Computed values

PBEsol ΔSCF on r2SCAN+rVV10 geometries predicts that a surface Mo atom (bonded to H and 10 Mo, and to 2 C of the adsorbate; 0.1 Å above the adsorbate-free surface's top heavy atom) beside reacted AlEt3 (split into C4H10Al (on Mo) and C2H5 (on Mo)) on clean Mo(110) surface (adsorbed at a surface density of 0.89 × 10¹⁴ per cm²) (remark: its lab check passed, but had no case like this; other products may be lower) has an E$_B$(Mo 3d5/2) (E$_F$ = 0, calibrated to one experimental line) of 227.86 eV and a Mo 3d5/2 binding energy shift relative to the substrate peak of -0.04 eV.